Q: What does harmonic transition-state theory on optB88-vdW//rev-vdW-DF2 give for the reaction Al(CH3)3* → Al(CH3)2* + CH3* on Al-terminated γ-TiAl(110) precovered with 17.5 Al per nm² (slab area 1.37 × 10⁻¹⁴ cm² per cell) (remark: the same calculation in rev-vdW-DF2 missed its lab check on clean surfaces' barriers; an adsorbed state may be short-lived)?
A: The 200 °C forward rate constant, log10(k/s⁻¹) is 12.5, the 300 °C forward rate constant, log10(k/s⁻¹) is 12.6, the 400 °C forward rate constant, log10(k/s⁻¹) is 12.6 and the 300 °C reverse rate constant per site at unit coverages, log10(k/s⁻¹) is 10.0.

Q: What does RPBE//rev-vdW-DF2 give for RuOF4 adsorbed on Ru(0001) precovered with 23.6 B per nm² (1.02 nm² cell) (remark: the same calculation in rev-vdW-DF2 missed its lab check on clean surfaces; it may split as it lands; the layer has a lower arrangement that the search missed; the search may have missed a lower arrangement of the layer)?
A: The E$_{ads}$ (negative if bound) is -3.73 eV.

Task: estimate the rev-vdW-DF2 result for the step Mo((CH$_{3}$)$_{3}$CN)2(N(CH$_{3}$)$_{2}$)2* ⟶ Mo((CH$_{3}$)$_{3}$CN)2(CH$_{3}$NCH$_{2}$)(N(CH$_{3}$)$_{2}$)* + H* over Mo(321) bearing 5.4 × 10¹⁴ CO cm⁻² (slab area 1.67 × 10⁻¹⁴ cm² per cell) (remark: the barrier may be far too high, as the path may not begin at the reactant's lowest pose).
Answer: breaking C-H bond distance at the TS 1.56 angstrom, rigid-slab imaginary frequency at the first-order saddle point, given as a positive number 947 cm-1, total net Bader charge of the adsorbed species in the TS geometry -1.84 e and zero-point energy correction to the forward activation energy -0.19 eV

Task: estimate the DD-PBE0 on HSE06 geometries result for N on O's site next to Zr on Hf's site in monoclinic HfO2 (P21/c) (charge 0, spin 1/2, on the O site with 3 Hf at a mean 2.08 Å, about C1 symmetry, nucleus: Zr with 6 O at 2.04 to 2.25 Å and 1 N at 2.19 Å, part of the defect, 2.19 Å from the atom with the most spin) (remark: this charge is never the stable one).
Answer: ⁹¹Zr quadrupole coupling constant C$_{Q}$ -30.1 MHz and integrated spin magnetization in the atom's Voronoi volume -0.007 electrons

Task: estimate the PBEsol on HSE06 geometries result for the O$_{\mathrm{i}}$–H$_{\mathrm{i}}$ pair in bixbyite O$_{3}$Y$_{2}$ (charge 0, spin 1/2, about C1 symmetry, nucleus: Y with 7 O at 2.25 to 2.47 Å, 2.47 Å from the atom with the most spin) (remark: this charge is never the stable one).
Answer: integrated spin magnetization in the atom's Voronoi volume 0.005 electrons

Q: What does DD-PBE0 on HSE06 geometries give for N on O's site next to a vacancy of O in hexagonal La2O3 (P-3m1) (charge 0, spin 1/2, on the O site with 6 La at a mean 2.73 Å and the O site with 4 La at a mean 2.39 Å, about Cs symmetry, nucleus: O with 4 La at 2.30 to 2.45 Å, 2.3 Å from the atom with the most spin)?
A: The isotropic ¹⁷O HFCC is -4.70 MHz, the ¹⁷O anisotropic hfi parameter (A∥ − a)/2 is -0.71 MHz, the nuclear quadrupole coupling constant of ¹⁷O is -0.41 MHz and the integrated spin magnetization in the atom's Voronoi volume is 0.005 electrons.

Task: estimate the r2SCAN result for an O atom (bonded to 2 In and 1 Ga; 3.55 Å from the defect) at an O vacancy holding one H (charge +1; as H on metal; the missing O was bonded to 1 In, 1 Ga and 1 Zn; nearest metals Ga at 1.8 Å, Zn at 2.0 Å, In at 2.2 Å, In at 3.3 Å and In at 3.7 Å) in amorphous In-Ga-Zn oxide (In:Ga:Zn = 10:1:1) (remark: such values missed their lab check; a learned potential made the glass; the structure isn't a minimum in HSE06; the sign means little, as η is near 1).
Answer: electric quadrupole coupling constant C_Q of the O-17 nucleus 3.75 MHz and quadrupolar asymmetry 0.93

Task: estimate the HSE06 result for the Zr$_{\mathrm{Al}}$–O$_{\mathrm{N}}$ pair in w-AlN (charge +1, spin 1/2, about Cs symmetry, nucleus: O with 3 Al at 1.88 to 1.92 Å and 1 Zr at 2.20 Å, part of the defect, 2.2 Å from the atom with the most spin).
Answer: atomic p spin population ρ$_{p}$ (PAW sphere) 0.016 electrons

Q: What does HSE06 give for a regular Ge-Ge bond with added N near the interface of GeO2 on Ge(001) (1.1 Å into the Ge from interface 1) (remark: one site in one model; the defect moves or rebonds away from this site; includes a wider rearrangement of the stack; not checked against measurements)?
A: The N detachment energy to a free atom (electron chemical potential at the Ge valence band top, positive if bound) is 3.75 eV and the binding energy referenced to a single N atom in vacuum (Fermi level midway between the Ge VBM and CBM, positive for exothermic binding) is 3.42 eV.

Task: estimate the RPBE on r²SCAN geometries result for Cr solute in B$_{2}$Ti (P6/mmm) (Δμ$_{i}$ ≤ 0 and vacancy E$_{f}$ ≥ 0 as the only bounds on the rich limits, no limits from other compounds) (remark: not checked against measurements; may not be converged with the cell's size; this route is in doubt).
Answer: Ti-rich equilibrium activation enthalpy of interstitial diffusion, with its most stable site as the zero of energy 7.26 eV and B-rich equilibrium activation enthalpy of interstitial diffusion, with its most stable site as the zero of energy 10.37 eV

Q: What does RPBE on rescaled r²SCAN geometries give for a free-standing [110] nanowire (d = 0.42 nm) of NTa (Fm$\bar{3}$m) (Ta$_{2}$N$_{2}$ per period, 4 atoms in total) (remark: this method missed its lab check on elements' work functions)?
A: The Φ is 3.99 eV.

Q: What does HSE06 give for the O-site F dopant in amorphous InGaZnO (In/Ga/Zn = 5/1/3) (oxygen site, original nearest neighbors: Ga 1.79 Å, Zn 1.88 Å, In 2.10 Å) (remark: a learned potential made the glass; not checked against measurements; one site in one model)?
A: The Fermi level, counted upwards from the conduction band minimum, at which the ion takes two electrons and parts into a neutral O vacancy and a distant ion (charge +1) is 0.70 eV.

Q: What does harmonic transition-state theory on rev-vdW-DF2 give for the reaction Ir(cod)(Cp)* → Ir(cod)* + (Cp)* on Ir(111) precovered with 7.4 O per nm² (1.61 nm² cell, cod: 1,5-cyclooctadiene) (remark: this method missed its lab check on clean surfaces' barriers; any barrier to entering the layer is left out; DFT didn't follow the whole path; may be too fast, as any rise to the separated fragments isn't counted)?
A: The log10 of the reactive sticking coefficient at 300 °C, neglecting site blocking by the layer is -7.6.

Q: What does PBE0-D3(BJ)/SMD//B3LYP-D4 give for H$_{3}$O⁺-mediated Si–O bond hydrolysis in Si(OSiH$_{3}$)F$_{2}$–OSiH$_{3}$ (SiO$_{2}$ cluster model) in aqueous solution (microsolvated with 1 extra H2O, 1 mol·L⁻¹ etchant, associative (via adduct)) (remark: this method missed its lab check; with so few waters the separated reactants lie too high, so the etchant seems too reactive)?
A: The ΔG$_{RC}$ relative to isolated reactants (T = 25 °C) is 39.8 kJ mol⁻¹, the free energy of intermediate 1 (adduct) at 25 °C with respect to the separated reactants is 91.4 kJ mol⁻¹, the G(TS2) − G(separated reactants) for H transfer at 25 °C is 108.0 kJ mol⁻¹, the G(INT2, adduct) − G(separated reactants) at 25 °C is 92.3 kJ mol⁻¹, the G(INT3, adduct) − G(separated reactants) at 25 °C is 92.5 kJ mol⁻¹ and the TS3 free energy referenced to the free reactants (H transfer, 25 °C) is 104.6 kJ mol⁻¹.

Task: estimate the r²SCAN on r²SCAN+rVV10 geometries result for one Xe atom in hydrogenated amorphous silicon, with 10% H (modelled as H12Si108) (remark: not checked against measurements; a learned potential made the glass; in some cells what the saddle joins is unconfirmed, or the barrier is only a lower bound for its path, or another electronic state may be lower, or a lower path may be missing, or one of the path's saddles is unconfirmed, so the barrier may be too low).
Answer: energy barrier for permeation from the gas phase to the highest saddle point on the most favourable path through the glass, median across 5 simulation cells 6.58 eV and diffusion energy barrier ΔE$_{diff}$ (top of the easiest pathway through the glass, with the lowest-energy site as zero), median value for 5 cells 5.89 eV

Q: What does HSE06 on r²SCAN geometries give for a Zn atom (bonded to 5 O; to 4 O without the defect; 3.92 Å from the defect) at interstitial H (charge -1; as H on metal; nearest metals Zn at 1.6 Å, In at 1.8 Å, Zn at 2.4 Å, Zn at 2.9 Å and Zn at 3.1 Å) in amorphous In-Zn mixed oxide with a molar In-to-Zn ratio of 1:2 (remark: such values missed their lab check; a learned potential made the glass; usually not the lowest form at this charge; the sign means little, as η is near 1)?
A: The ⁶⁷Zn quadrupolar coupling constant C_Q is -24.7 MHz.

Task: estimate the HSE06 on r²SCAN geometries result for an O atom (bonded to 2 In and 2 Ga at 1.89 to 2.56 Å) in amorphous In-Ga mixed oxide with a molar In-to-Ga ratio of 2:1 (quenched structure 7, no defects) (remark: such values missed their lab check; a learned potential made the glass).
Answer: electric quadrupole coupling constant C_Q of the O-17 nucleus -1.18 MHz

Task: estimate the PBEsol on r²SCAN geometries result for an additional rhodium atom in the amorphous Ta$_{2}$O$_{5}$ matrix (q = +2, mean over supercells) (remark: not checked against measurements; a learned potential made the glass).
Answer: effective migration barrier over 10 Å, measured from the lowest site 1.86 eV

Q: What does r²SCAN+rVV10 on rev-vdW-DF2 geometries give for an ordered monolayer of the thiol C12H10S (R-SH → RS* + ½ H2, R = biphenyl-4-yl) on bare Co(0001) (remark: this kind of calculation missed its lab check)?
A: The grafting density giving the lowest per-molecule energy (of 3.17, 3.81 and 4.76) is 3.17 molecules/nm².

Task: estimate the r²SCAN+rVV10 result for a lone V ad-atom on Rh(100) (remark: this method missed its lab check on barriers; the program warned about an electronic state).
Answer: lowest hopping diffusion barrier 0.892 eV and exchange diffusion barrier with a surface atom 0.870 eV

Task: estimate the r²SCAN+rVV10 result for a tetragonal PbZr$_{0.5}$Ti$_{0.5}$O$_{3}$(001) thin film (space group P4mm) with iridium (001) top and bottom electrodes shorted together (17 cation planes thick, ending in PbO, ordered alloy, fcc Ir strained to fit the film, abrupt single-domain model, planes counted from the interface that the polarization points away from) (remark: not checked against measurements).
Answer: mean cation Bader charge q$_{Bader}$ in cation plane 1 1.38 e, mean cation Bader charge q$_{Bader}$ in cation plane 2 2.44 e, mean cation Bader charge q$_{Bader}$ in cation plane 3 1.40 e, mean cation Bader charge q$_{Bader}$ in cation plane 4 2.45 e, mean cation Bader charge q$_{Bader}$ in cation plane 5 1.40 e and mean cation Bader charge q$_{Bader}$ in cation plane 6 2.45 e

Q: What does HISS give for the Li$_{\mathrm{i}}$–N$_{\mathrm{O}}$ pair in alpha-quartz O$_{2}$Si (net magnetization 1 μB (q = +1), 0 μB (q = 0)) (remark: such barriers missed their lab check, and real ones can be far lower)?
A: The classical activation energy for hole capture at charge 0, from the CC diagram is 0.53 eV and the Marcus barrier for hole capture in charge state 0 is 0.46 eV.

Q: What does r²SCAN+rVV10 give for a free-standing (001) film of 6 cation layers cut from antipolar orthorhombic (Pbca) ZrO2 (indexed on a 10.1 × 5.3 × 5.1 Å cell, bare, doped with 2 La for Zr and 1 O vacancy per 53 Å² cell, dopants in the second cation layer) (remark: not checked against measurements)?
A: The average bond-vector change from doping in cation layer 1, counting from the doped side is 0.96 angstrom, the average bond-vector change from doping in cation layer 2, counting from the doped side is 0.96 angstrom, the average bond-vector change from doping in cation layer 3, counting from the doped side is 0.37 angstrom, the average bond-vector change from doping in cation layer 4, counting from the doped side is 0.05 angstrom, the average bond-vector change from doping in cation layer 5, counting from the doped side is 0.02 angstrom and the average bond-vector change from doping in cation layer 6, counting from the doped side is 0.01 angstrom.

Q: What does HISS give for Zr on Al's site in alpha-Al2O3 (R-3c) (net spin 0 μB at charge +1 and 1 μB at charge 0) (remark: such values missed their lab check)?
A: The vertical photoluminescence energy for electron capture at charge +1 is 1.49 eV, the vertical photoionisation energy for electron release from charge state 0 is 3.95 eV, the vertical emission energy for recombination of a valence band hole with the defect in charge state 0 is 5.49 eV and the vertical photoionisation energy for hole release from charge state +1 is 7.95 eV.